According to r2SCAN, Cd2Be2SSe3 (space group Amm2) has a ΔE_f of -0.8 eV/atom.
At the rMS-RPBEl level, Ga4AlSb4As (space group Imm2) shows a ΔE_f of -0.2 eV/atom.